Computed values

rev-vdW-DF2 run on Ru(OH)* + H* → Ru* + H2O* on RuAl(110) (mixed Al/Ru termination) (remark: the saddle is only one stage's, and another may be higher; DFT didn't follow the whole path) finished: Ru-O distance in the transition state (breaking bond) = 2.06 Å, O-H distance in the transition state (forming bond) = 1.34 Å, magnitude of the transition state's imaginary frequency (rigid slab) = 1346 cm-1, net Bader charge on the adsorbate in the transition state = -0.52 e, zero-point correction to the forward barrier = -0.04 eV